Computed values

| formula | system | theory | remark | initial-state O 1s binding-energy shift (relative to its element's mean in the defect-free film) [eV] | initial-state O 1s binding-energy shift (relative to the same atom without the defect) [eV] |
|---|---|---|---|---|---|
| reduced-density amorphous InGaZnO4 (ρ = 5.53 g cm⁻³) | O atom (bonded to 1 Ga and 2 Zn; 3.19 Å from the defect) at an O vacancy holding one H (charge +1; as H on metal; the missing O was bonded to 1 Ga and 2 Zn; nearest metals Zn at 2.1 Å, Ga at 2.2 Å, Zn at 2.5 Å, Zn at 3.3 Å and Ga at 3.8 Å) | r2SCAN meta-GGA | not checked against measurements; a learned potential made the glass; includes a lasting rearrangement of the glass; without the cell's charged background, about 0.2 eV higher per unit of positive charge; with the core hole its sign may differ | -0.26 | 0.20 |